Computed values

monoclinic La8 P4 S3 (C2/m) | PET-OMat-S (machine-learned potential) | formation energy: -1.8 eV per atom
monoclinic Bi1 Cs1 K1 La1 Se4 (P2/m) | PBEsol | formation energy: -1.3 eV per atom
tetragonal Li2 Lu1 S4 Y1 (I-4m2) | r2SCAN | formation energy: -2.1 eV per atom
monoclinic C1 Sc1 Y2 (C2/c) | r2SCAN+SOC | formation energy: -0.3 eV per atom
tetragonal Au4 Pd1 (I4/m) | r2SCAN | formation energy: -0.1 eV per atom
monoclinic Ag1 Ni3 Sn3 (Cm) | HSE06 (remark: doubtful: it includes the strain energy of another functional's geometry) | formation energy: -0.1 eV per atom
A15 Nb3Pt (Pm-3n) | PBEsol | formation energy: -0.4 eV per atom
monoclinic B2 Fe1 Ni3 (C2) | HSE06 (remark: doubtful: it includes the strain energy of another functional's geometry) | formation energy: -0.2 eV per atom
monoclinic Au1 In3 Sr2 (Cm) | r2SCAN | formation energy: -0.7 eV per atom
C14 HfFe2 | PBEsol | formation energy: -0.4 eV per atom
tetragonal Al5 Rh4 Ru1 (P4/mmm) | PET-OMAD-S (machine-learned potential) | formation energy: -1.0 eV per atom
orthorhombic barium magnesium fluoride (Cmc2_1) | r2SCAN+SOC (remark: doubtful: it includes the strain energy of another functional's geometry) | formation energy: -4.0 eV per atom
tetragonal As1 Ca1 P1 Pd2 (I4mm) | r2SCAN | formation energy: -0.9 eV per atom
rhombohedral Ba4 Ca3 Sr1 Te8 (R-3m) | vdW-DF (remark: doubtful: it includes the strain energy of another functional's geometry) | formation energy: -1.9 eV per atom
rhombohedral Au3 Zn1 (R-3m) | vdW-DF-C09 (remark: doubtful: it includes the strain energy of another functional's geometry) | formation energy: -0.1 eV per atom
cubic H6 K1 Mn1 Na1 (F-43m) | r2SCAN | formation energy: -0.2 eV per atom
LaCoGeN (P4/nmm) | r2SCAN | formation energy: -0.9 eV per atom
orthorhombic arsenic triselenide (Pnma) | revTPSS (remark: doubtful: it includes the strain energy of another functional's geometry) | formation energy: -0.1 eV per atom [experiment: As2Se3 (phase not stated): formation enthalpy -102.6 kJ/mol]
Cu2Ga2Te3S (C2) | PBEsol | formation energy: -0.3 eV per atom
orthorhombic Cu2 O8 Pd3 (Imm2) | r2SCAN | formation energy: -0.4 eV per atom
hexagonal Co1 La1 Zn1 (P-62m) | PBEsol | formation energy: -0.2 eV per atom
rhombohedral Cl6 Cu2 Sn1 (R3), two-dimensional (2D) nanosheet, 1 layer | r2SCAN+rVV10 (remark: doubtful: it includes the strain energy of another functional's geometry) | formation energy: -0.9 eV per atom
orthorhombic Hg1 S2 Zn1 (Pna2_1) | HSE06 | formation energy: -0.6 eV per atom
BeHg3Te3S (R3m) | r2SCAN | formation energy: -0.3 eV per atom